Simulation summary

We ran DFT (r2SCAN) on HfTa$_{63}$N$_{64}$ in No. 225 (nonmagnetic calculation) and found that its E$_f$ is -1.00 eV per atom.

We ran DFT (r2SCAN) on Pd$_3$Au$_2$Bi in No. 164 and found that its E$_f$ is -0.17 eV per atom.

We ran PBE0 on Ca$_7$LaF$_{16}$ in No. 225 and found that its E$_f$ is -4.00 eV per atom.

When FeCo$_2$Sn$_4$ in No. 12 is calculated with r2SCANh, the E$_f$ is 0.14 eV per atom.

We ran DFT (r2SCAN) on Cu$_2$MoO$_5$ in No. 12 and found that its E$_f$ is -1.40 eV per atom.

When YAl in Pm-3m is calculated with DFT (r2SCAN), the E$_f$ is -0.44 eV per atom.

When SnHgCu2Te2Se2 in C2, No. 5 is calculated with DFT (r2SCAN), the E$_f$ is -0.26 eV per atom.

When La$_2$I$_2$Cl in No. 166 is calculated with r2SCAN+rVV10, the E$_f$ is -1.75 eV per atom.

When Li2V3Si3O10 in C2/c is calculated with r2SCAN+U, the E$_f$ is -2.67 eV per atom.

When BaSr$_2$V$_2$O$_8$ in No. 166 is calculated with r2SCAN+U, the E$_f$ is -3.06 eV per atom.

When Mg$_{16}$TeSe$_8$S$_7$ in No. 121 is calculated with r2SCANh, the E$_f$ is -1.54 eV per atom.

We ran DFT (r2SCAN) on Ta$_2$TeS$_3$ in No. 44 and found that its E$_f$ is -1.00 eV per atom.